Calculated properties

monoclinic hafnium oxide, W interstitial defect, charge -3, spin 1/2, about C1 symmetry, nucleus: O with 3 Hf at 2.01 to 2.15 Å, 3.14 Å from the atom with the most spin | r²SCAN on HSE06 geometries (remark: this charge is never the stable one) | ¹⁷O C$_{Q}$ 1.13 MHz | N↑ − N↓ in the atom's Voronoi cell 0.052 electrons
alpha-quartz silica (space group P3$_{2}$21, trigonal), B–Al complex ($\mathrm{B_{Si}}$–$\mathrm{Al_{Si}}$), charge -1, spin 1/2, about C1 symmetry, nucleus: O with 1 B at 1.44 Å and 1 Si at 1.60 Å, 2.3 Å from the atom with the most spin | r²SCAN on HSE06 geometries (remark: HSE06, which gave the structure, may spread the hole too far) | ¹⁷O C$_{Q}$ -5.40 MHz | N↑ − N↓ in the atom's Voronoi cell 0.101 electrons